DFT results

transition-state theory on HSE06-D3(BJ)//r²SCAN+rVV10 gives the reaction SiH4(g) + H* → SiH3* + H2(g) (exchange with a surface group; the molecule's Si atom gives one of its own H atoms to the leaving group, and takes the surface's) at a surface Si atom that is rebonded to a step on hydrogen-passivated silicon (001) 2×1 surface having SB steps with rebonded edge atoms (lateral cell area of 4.73 nm²) (remark: not checked against measurements) a log₁₀ of the rate of crossing the barrier from the gas, per free site, in s⁻¹, at p = 1 Torr and T = 400 °C of -10.1, a log₁₀ of the rate of crossing the barrier from the gas, per free site, in s⁻¹, at p = 1 Torr and T = 600 °C of -6.5, a log₁₀ of the rate of crossing the barrier from the gas, per free site, in s⁻¹, at p = 1 Torr and T = 800 °C of -4.3, a log₁₀ of the rate of crossing the barrier from the gas, per free site, in s⁻¹, at p = 1 Torr and T = 1000 °C of -2.7, a base-10 logarithm of the rate constant (s⁻¹) at 400 °C, with the adsorbed state as the initial state of -3.4 and a base-10 logarithm of the rate constant (s⁻¹) at 600 °C, with the adsorbed state as the initial state of 0.5.
transition-state theory on rev-vdW-DF2//r²SCAN+rVV10 predicts that the etch step (*O)SiF3 + CF2(g) → SiF3-CF2-*O (CF2 inserting into the Si-O back bond; once the site has reacted with 2 HF) on hydroxylated α-cristobalite SiO$_{2}$(101) (4.9 OH/nm², single silanols) (1.63 nm² slab model) (remark: r2SCAN+rVV10 missed its lab check on barriers) has a base-10 logarithm of the reaction rate in s⁻¹ per unoccupied site, starting from the gaseous reactant at 1 Torr and 25 °C of -7.4, a base-10 logarithm of the reaction rate in s⁻¹ per unoccupied site, starting from the gaseous reactant at 1 Torr and 250 °C of -4.2, a base-10 logarithm of the reaction rate in s⁻¹ per unoccupied site, starting from the gaseous reactant at 1 Torr and 600 °C of -2.4, a log10 of the forward rate constant (s⁻¹) at 25 °C, starting from the adsorbed reactant of -1.0, a log10 of the forward rate constant (s⁻¹) at 250 °C, starting from the adsorbed reactant of 4.1 and a log10 of the forward rate constant (s⁻¹) at 600 °C, starting from the adsorbed reactant of 6.8.